gas-phase reaction TiBr4 → TiBr3 + Br; a collision-limit estimate on CCSD(T)//PBE0-D3(BJ) (remark: not checked against measurements); maximum possible log10 k∞ at 200 °C, k∞ in s⁻¹ -17.3; maximum possible log10 k∞ at 300 °C, k∞ in s⁻¹ -11.2; maximum possible log10 k∞ at 400 °C, k∞ in s⁻¹ -7.0
gas-phase dissociation TaCl3(OEt)⁺ → TaCl2(OEt) + Cl⁺; ωB97M-V//ωB97X-D3(BJ) (remark: not checked against measurements; spin-contaminated); fragmentation energy at 0 K 10.80 eV
a shorted capacitor of wurtzite AlN (0001) between Ta(111) electrodes, 8 cation planes thick, bcc Ta strained to fit the film, abrupt single-domain model; PBEsol on r2SCAN+rVV10 geometries (remark: not checked against measurements; an electrode reconstructed); out-of-plane electric field E_film (negative if opposed to the polarization P) 0.4 MV/cm
amorphous silicon oxycarbide with 9% C and no H (modelled as Si42C10O64), one CO molecule, at one cell's bottleneck, in a ring of 6 Si, 1 C and 5 O atoms, centred 1.78 Å from the nearest atom of the undisturbed glass, closest contact C to O 2.30 Å; r2SCAN on r2SCAN+rVV10 geometries (remark: not checked against measurements; the glass is a bond-switching model; for the intact gas, which may also react with the glass); permeation activation energy E_P (maximum along the most favorable pathway through the glass, measured from the free gas) 2.82 eV; activation energy for diffusion, from the most stable site to the top of the easiest path through the glass 2.94 eV
oxygen vacancy in amorphous mixed Ga–Zn oxide, metal ratio Ga:Zn = 1:5, S3 (150-atom structural model); hybrid DFT (HSE06) (remark: a learned potential made the glass; not checked against measurements); percolation barrier for migration, referenced to the deepest site, charge +2 1.73 eV
Cl on O's site in amorphous InGaZnO4 (cooled at 270 K/ps); DD-PBE0 (remark: a learned potential made the glass; not checked against measurements; some of its traps are shallow in r2SCAN, and may ionise in a larger cell); σ of ε(+1/-1) over sites 0.17 eV
gas-phase dissociative ionization e⁻ + ZnMe(OAc) → ZnMe⁺ + OAc + 2 e⁻; PBE0-D3(BJ)//ωB97X-D3(BJ) (remark: not checked against measurements); 0 K thermochemical limit for the reaction 11.62 eV
SiHN(C(CH3)(NCH(CH3)2))(CH(CH3)2) adsorbed on Co/Si-terminated CoSi(100); rev-vdW-DF2 (remark: this method missed its lab check); formation energy relative to CH₄(g), NH₃(g), SiH₄(g) and H₂(g) 4.38 eV
SiMe3Cl adsorbed on fluorinated bixbyite In2O3(111), with 3.4 bridging F per nm², molecular adsorbate, areal density 0.56 nm⁻²; RPBE-D3//r2SCAN+rVV10 (remark: not checked against measurements; at best metastable, as a reacted form is lower in r2SCAN+rVV10); binding energy to the surface (negative if bound) -0.77 eV
the gas-phase dissociative ionization e⁻ + LaH2(OH) → LaH2 + OH⁺ + 2 e⁻; ωB97M-V//ωB97X-D3(BJ) (remark: not checked against measurements); 0 K thermochemical limit for the reaction 18.50 eV
BePd₂ in I4/mmm, #139, r²SCAN geometry; r2SCAN+SOC; G/A (ballistic) across (001) 0.752 ×10¹⁵ S/m²; G/A (ballistic) across (100) 0.850 ×10¹⁵ S/m²; G/A (ballistic) across (110) 0.842 ×10¹⁵ S/m²; G/A (ballistic) across (101) 0.826 ×10¹⁵ S/m²; G/A (ballistic) across (111) 0.845 ×10¹⁵ S/m²
O vacancy in amorphous In–Ga–Zn–O with a cation ratio In:Ga:Zn of 4:2:3; hybrid DFT (HSE06) (remark: a learned potential made the glass; probably too shallow; leaves out levels buried in the valence band; some of its traps are shallow in r2SCAN, and may ionise in a larger cell); std. dev. over sites of the occupied defect KS level, charge 0 0.39 eV
a-MgSiO₃, reaction Si-O + HF → Si-F + H-O of one molecule with one Si-O bond, at one 1.65 Å bond chosen for a low-energy saddle point, where the Si under attack has 4 O neighbours and the leaving O has 1 Si and 2 Mg, its other bonds lying at 93° and 113° to this one; r2SCAN on r2SCAN+rVV10 geometries (remark: the same calculation in r2SCAN+rVV10 missed its lab check on reaction energies; a learned potential made the glass; other bonds change too; the search is unsure in glasses with a metal; the molecule splits at another bond first); E(product) − E(empty glass) − E(free molecule) -0.69 eV
clean InP(001) with the (2×4) mixed-dimer reconstruction, neutral Sb atom on P's site, 2.77 nm² simulation cell; rev-vdW-DF2//r2SCAN+rVV10 (remark: r2SCAN+rVV10 missed its lab check); segregation energy from the seventh atomic layer to the top atomic layer (negative if favourable) -0.80 eV; segregation energy from the seventh atomic layer to the third atomic layer (negative if favourable) -0.35 eV; segregation energy from the seventh atomic layer to the fifth atomic layer (negative if favourable) -0.10 eV
aqueous conversion of [VO2(H3PO4)(H2O)3]⁺ (distorted octahedral, singlet, ligand bound by 1 phosphoryl O, protonated at phosphoryl O ×3) to [VO2(H3PO4)(H2O)2]⁺ (trigonal bipyramidal, singlet, ligand bound by 1 phosphoryl O, protonated at phosphoryl O ×3), balanced by liquid water; ligand, in any protonation state: phosphate; PBE0-D3(BJ)/SMD//B3LYP-D4 with no outer waters (remark: not checked against measurements); Gibbs energy change under standard-state conditions at 25 °C 0.2 kJ mol⁻¹
interstitial phosphorus just below the silicon-terminated (111) surface of C54-phase TiSi₂, axes a < b < c, 1.5 P atoms/nm², most stable site up to 2.15 Å deep; rev-vdW-DF2 (remark: the clean surface is partly reconstructed; a host atom moved far off its site; metastable, as a structure with a displaced host atom lies over 1 eV lower); signed vertical distance of P above the clean slab's top atoms -2.62 angstrom; minimum P–Si interatomic distance 2.22 angstrom; minimum P–Ti interatomic distance 2.37 angstrom; Bader charge of the phosphorus atom -1.26 e
free-standing (100) film of 8 cation layers cut from body-centred tetragonal (P42/mnm) GaN, indices based on a 5.5 × 5.5 × 3.2 Å unit cell, bare surfaces; PBEsol on r2SCAN+rVV10 geometries (remark: not checked against measurements); surface energy σ (mean of both faces) 1.21 J/m²; E_rel (ref. bulk WZ, P63mc) 278.8 meV per cation; energy of the crystal that it was cut from relative to the bulk wurtzite (P63mc) phase 114.1 meV per cation; magnitude of the vacuum-level offset between the two faces 0.00 eV
polar orthorhombic (Pca21) HfO₂ with Ti on 6.25% of the cation sites, (001) layer strained biaxially by +1%, random alloy modelled by a single Hf₃₀Ti₂O₆₄ SQS, no domain walls, long axis as 1 and polarization direction as 3, fluorite taken as the nonpolar reference; DFT-LDA (remark: not checked against measurements); effective thin-film piezoelectric coefficient d33,f (substrate-clamped, along the surface normal) -5.12 pm/V
cubic rocksalt (B1) Zn₀.₆₇Mg₀.₃₃O with 16.7% beryllium substitution on the cation sublattice, fully relaxed, single Zn₂₄Mg₁₆Be₈O₄₈ SQS; r2SCAN+rVV10; effective coordination number of Zn 5.6; mean bond length of zinc atoms 2.107 angstrom; effective coordination number of Mg 5.8; mean bond length of magnesium atoms 2.090 angstrom; effective coordination number of Be 3.0; mean bond length of beryllium atoms 1.597 angstrom
bare TiN(100) surface, reaction IiPr → C9H15N2* + H* (by C-H scission, on the surface's metal atoms; IiPr = 1,3-diisopropylimidazol-2-ylidene), 1.16 nm² periodic slab, gas held at 10 Pa; transition-state theory on optB88-vdW//r2SCAN+rVV10 (remark: r2SCAN+rVV10 missed its lab check on sticking probabilities; assumes that the H is carried off; crowded by its periodic images); base-10 logarithm of the per-site net rate in s⁻¹ at 150 °C, assuming no competing reactions -6.3; base-10 logarithm of the per-site net rate in s⁻¹ at 250 °C, assuming no competing reactions -2.8; base-10 logarithm of the per-site net rate in s⁻¹ at 350 °C, assuming no competing reactions -0.6; base-10 logarithm of the per-site net rate in s⁻¹ at 450 °C, assuming no competing reactions -0.4
pristine W(110), reaction C3H9Si* + H2O → C3H10Si + OH* at a full inhibitor layer of chlorotrimethylsilane (bound by SiMe3Cl → SiC3H9* + Cl*; 2.0 per nm²), 1.48 nm² periodic slab model; rev-vdW-DF2//r2SCAN+rVV10 (remark: r2SCAN+rVV10 missed its lab check on layers' densities and losses; the products lie above the transition state); apparent activation energy relative to the separated reactants -0.13 eV
amorphous Ga₂O₃, O atom (neighbours Ga at 1.83 Å (which has 4 O), Ga at 1.88 Å (4 O), Ga at 2.01 Å (5 O)), defect-free, melt-quenched sample 4, broadened by 1 eV, energy scale aligned to the experimental peak of ZnO; r2SCAN with a full core hole (remark: such values missed their lab check; a learned potential made the glass); photon energy at which the O K-edge absorption cross section first reaches 0.25 Mb 532.81 eV; spectral centroid E_c of the oxygen K-edge absorption in the range 528 to 548 eV 538.65 eV; photon energy of the 1st of 3 absorption maxima at the oxygen K edge 534.4 eV; absorption peak position E_peak at the O K edge (peak 2 of 3) 538.6 eV; O K-edge absorption peak energy (3rd of 3 peaks) 541.4 eV
a-InZnO (In:Zn = 1:3), O atom (bonded to 1 In and 3 Zn; 3.03 Å from the defect) at interstitial H (charge -1; as a hydroxyl; nearest metals Zn at 2.4 Å, Zn at 2.5 Å, Zn at 2.6 Å, Zn at 2.6 Å and Zn at 2.7 Å); DFT (r2SCAN) (remark: not checked against measurements; a learned potential made the glass; it may ionize in a larger cell; metals trap two of the electrons, and in HSE06 such forms are almost never as stable as charge +1; without the cell's charged background, about 0.2 eV higher per unit of positive charge; with the core hole its sign may differ); initial-state contribution to the O 1s binding energy shift from the average over O atoms in the defect-free film -0.21 eV; initial-state O 1s core-level binding energy shift relative to the same atom in the defect-free structure -0.07 eV
amorphous Si3N4 with 4.3 NH2 and 4.3 NH per nm², reaction [C6H4N3]* + Mo(CO)6 → [C6H4N3]Mo(CO)5* + CO at a full inhibitor layer of benzotriazole (bound by benzotriazole + NH2* → C6H4N3* + NH3; 3.4 per nm²), 1.16 nm² cell, gas at 10 Pa; transition-state theory on HSE06-D3(BJ)//r2SCAN+rVV10 (remark: not checked against measurements; its edge-sharing tetrahedra may be unusually reactive; one patch of a glass that a learned potential made; other bonds change too; the slab has a lower form; with estimated vibrations); Arrhenius activation energy for reaction from the adsorbed state (250 °C) 1.79 eV; log10 k_fwd (k_fwd in s⁻¹, adsorbed reactant) at 250 °C -5.0; log10 of the reverse rate constant in s⁻¹ at 250 °C 7.2; log10 of the reaction probability per impingement at T = 250 °C -15.8
amorphous Al₂O₃ surface bearing 7.2 OH groups per nm², methoxytrimethylsilane adsorbed, 1.11 nm² periodic slab model; transition-state theory on HSE06-D3(BJ)//r2SCAN+rVV10 (remark: not checked against measurements; one patch of a glass that a learned potential made; the slab has a lower form); Arrhenius activation energy of molecular desorption at 250 °C 1.04 eV; decadic logarithm of the molecular desorption rate constant in s⁻¹ at 150 °C 6.6; decadic logarithm of the molecular desorption rate constant in s⁻¹ at 250 °C 8.9; decadic logarithm of the molecular desorption rate constant in s⁻¹ at 350 °C 10.5; decadic logarithm of the molecular desorption rate constant in s⁻¹ at 450 °C 11.7
2H-MoSe2 in P63/mmc, interstitial Ru; r2SCAN+rVV10 (remark: the spin is unsure; a lower state may be missing); number of unpaired electrons (q = +2) 0.0; number of unpaired electrons (q = -1) 1; number of unpaired electrons (q = -2) 0.0; local magnetic moment on the Ru atom in charge state -1, within its PAW sphere 0.41 μB
vacuum-separated HfO₂ (101) slab containing 6 cation planes and constructed from the tetragonal structure (space group P42/nmc), indexing cell: 3.6 × 3.6 × 5.2 Å, surfaces: bare, defects per 45 Å² cell: 1 Ba_Hf and 1 V_O, dopant position: outermost cation layer; r2SCAN+rVV10 (remark: not checked against measurements; the doped film is only metastable; the k-mesh can miss a band edge); ionization potential (IP) at the face nearest the dopants 5.59 eV; ionization potential on the side away from the dopants 6.86 eV; electron affinity (EA) at the face closest to the dopants 1.10 eV; E_EA at the face opposite the dopant side 2.37 eV; calculated band gap E_g (counting any surface states) 4.49 eV
reaction Ir(EtCp)* → Ir(cyclo[C(CHCH3)CHCHCHCH])* + H* on Ir(111); RPBE//rev-vdW-DF2; transition-state energy relative to the adsorbed reactant 0.95 eV
perovskite SrTiO₃:Ba (4 Ba_Sr per 8 f.u.), one quasi-random cell, (110) film at +2% biaxial strain, space group Cc, pseudocubic axes a ≤ b; r2SCAN+rVV10 (remark: not checked against measurements; for one orientation of the dopants; the cell is polar, so this may be a frozen ferroelectric's response; omits the quantum motion that keeps real SrTiO3 non-polar; includes local shifts around the defects); ionic contribution to the polarization based on formal charges 26.1 μC cm⁻²
aqueous conversion of [Ru(NH3)(H2O)5]⁴⁺ (octahedral, triplet) to [Ru(NH3)(H2O)6]⁴⁺ (capped octahedral, singlet), balanced with H2O(l); LC-ωPBE-D3(BJ)/SMD//B3LYP-D4 with no outer waters (remark: not checked against measurements); Gibbs energy change under standard-state conditions at 25 °C 60.4 kJ mol⁻¹
single Sb atom on freestanding h-BN monolayer with a 21.8° tilt grain boundary of pentagon-heptagon (5-7) pairs containing B-B bonds; r2SCAN+rVV10 (remark: this method missed its lab check); adsorption energy at the most stable site, relative to the isolated atom (positive = bound) 0.38 eV; saddle-point energy for permeation relative to the free atom 5.78 eV; lowest-energy-site energy with respect to bulk antimony 2.41 eV; energy of the penetration transition state referenced to bulk Sb 8.57 eV; most favorable site energy, adatom on the perfect sheet as reference -0.22 eV; transition-state energy for passing through the sheet, relative to an adatom on the pristine sheet 5.94 eV
an isolated pair of neutral Mn and Lu atoms, lowest electronic state found, classical scattering by the repulsive part of the potential, Mn striking Lu at rest, by laboratory energy; scalar-relativistic r2SCAN (remark: not checked against measurements); S_n at 131 eV 181 eV Å²; S_n at 394 eV 358 eV Å²; S_n at 1314 eV 705 eV Å²; S_n at 3942 eV 1170 eV Å²